DFT results

Crystal  Space group  System  Method  Remark  Result
gaseous Ti(NEt2)2  -  name: bis(diethylamido)titanium  ωB97M-V//ωB97X-D3(BJ)  the singlet is spin-contaminated, so the true gap is probably about twice this  electronic energy difference (singlet minus triplet) 0.28 eV
HfO2 on Si(001)  -  O atom (bonded to 2 Si at 1.64 Å with an angle of 157°; 1.6 Å from the defect's centre; 0.2 Å into the Si from the interface) at a Si dangling bond (backed by two Si and one O) (charge 0; spin moment 1 μB; 0.6 Å into the Si from the interface) in a stack  r2SCAN ΔSCF on HSE06 geometries  atoms' shifts narrowly missed their lab check; one small model of the interface; the mean of any spin-split line  O 1s BE shift vs. the same atom without the defect -0.11 eV
gas-phase reaction IrCl3 + H2 → IrHCl2 + HCl  -  -  ωB97M-V//PBE0-D3(BJ)  not checked against measurements  298 K reaction enthalpy -31.7 kJ/mol; Gibbs free energy of reaction at 298 K and 1 bar -38 kJ/mol; Gibbs free energy of reaction at 500 K and 1 bar -43 kJ/mol; Gibbs free energy of reaction at 700 K and 1 bar -47 kJ/mol
aqueous cleavage of the Sn-O bond of Sn(OH)3-OZn(OH)(H2O)2 (a cluster model of an oxide of In, Ga, Zn or Sn, such as IGZO or ITO) by water  -  pure-water hydrolysis, 3 explicit water molecules added  LC-ωPBE-D3(BJ)/SMD//B3LYP-D4  this method missed its lab check; the change with temperature is unreliable; the metal has fewer neighbors than in many solids, so may react far more easily than its film; the metal may hold too few waters; ωB97M-V's barriers on metals are below measured ones; forms with a further bridge, which can be much lower, were left out  log10 of the per-bond transition state theory rate in s⁻¹ at 80 °C in pure H2O 5.6; log10 of the per-bond transition state theory rate in s⁻¹ at 160 °C in pure H2O 6.8
bare (110) face of molybdenum  -  full inhibitor layer of trimethoxy(phenyl)silane (bound by SiPh(OMe)3 → SiC9H13O3* + ½ H2), 1.54 nm² supercell, coverage of 1.3 molecules/nm²  r2SCAN+rVV10  -  diameter of the largest gap after removing the most weakly bound molecule 6.3 Å; van der Waals footprint of the molecules as a fraction of the surface area 0.79; diameter of the widest gap between adsorbed molecules 3.1 Å; ⟨z_top⟩ of the adsorbed molecules relative to the surface 6.3 Å
gas-phase dissociation AlMe3(PH3) → AlMe3 + PH3  -  -  CCSD(T)//ωB97X-D3(BJ)  not checked against measurements  bond dissociation energy at 0 K 0.40 eV
beta-Si3N4  -  Sb atom occupying a N lattice site, charge -2, on the N site with 3 Si at 1.73 to 1.74 Å, atom: Si with 2 N at 1.74 to 1.80 Å, 1 Sb at 2.37 Å and 1 Si at 2.43 Å, 1.6 Å from the defect  r2SCAN ΔSCF  such values missed their lab check; the frozen core may make Si's shifts 10 to 20% too large  change in silicon 2p binding energy from its perfect-crystal value -3.56 eV; initial-state contribution to the Si 2p core-level shift relative to the perfect crystal -2.56 eV; ΔE_B(Si 2p) due to final-state effects (vs. the pristine host) -1.00 eV
BN  F-43m, no. 216  F interstitial  r²SCAN  -  Bader charge of the F atom in charge state +1 -0.59 e; Bader charge of the F atom in charge state 0 -0.81 e; Bader charge of the F atom in charge state -1 -0.93 e
reaction CH2CHCHO* + O* → CHCHCHO* + OH* on the Cu(111) surface  -  -  RPBE//rev-vdW-DF2  not checked against measurements  Δ_rE for separately adsorbed species -0.19 eV
non-polar orthorhombic (Pbcn) HfO2 with Zr on 50% of the cation sites, with the dopants filling adjacent cation planes in turn, normal to the polar phase's c axis  -  relaxed lattice, Hf16Zr16O64 simulation cell  LDA  not checked against measurements  total energy relative to the ferroelectric orthorhombic phase (Pca21) 143.3 meV per formula unit
gas-phase dissociative electron attachment e⁻ + Hf(NH2)(NMe2) → Hf(NMe2) + NH2⁻  -  -  CCSD(T)//ωB97X-D3(BJ)  not checked against measurements  thermodynamic energy threshold E_thr at 0 K 3.75 eV
aqueous Ta–O hydrolysis (cluster: TaO(OH)2-OTaO(OH)2, model for: Ta2O5, reagent: H2O, assisting species: NH3)  -  3 additional explicit water molecules, 1 M etchant, hydrolysis  LC-ωPBE-D3(BJ)/SMD//B3LYP-D4  this method missed its lab check; rough, as its top isn't a saddle; the metal has fewer neighbors than in many solids, so may react far more easily than its film; the metal may hold too few waters; ωB97M-V's barriers on metals are below measured ones; forms with a further bridge, which can be much lower, were left out  effective activation Gibbs energy at 25 °C (maximum rise above the lowest preceding minimum, reactants included) 62.5 kJ/mol; log10 of the reaction rate per bond in 1/s from the Eyring equation at 25 °C with 1 M etchant 1.8